compound	space group	system	functional	remark	result
Na2Te2O5	C2/c, no. 15	antisite tellurium on the sodium sublattice (TeNa), Wyckoff position 8f (0.17, 0.01, 0.71)	r²SCAN with HSE06 band edges	further charges may be stable	emission FWHM at room temperature for hole capture in charge state -1 0.57 eV
Tm2Au2In	P4/mbm	(110) surface, ending in Tm over Au	r2SCAN	-	WF 3.44 eV
Bi3Mn2Sb3O14	R-3m	(01-12) surface, ending in half a plane of Bi2Sb2 over O, from the bulk band edges	HSE06	-	ionization potential 4.67 eV
Sr2GaTaO6(110) slab	I4/m, no. 87	top layer O, then GaTaO2, from the bulk band edges	r2SCAN	-	conduction band minimum below the vacuum level 1.92 eV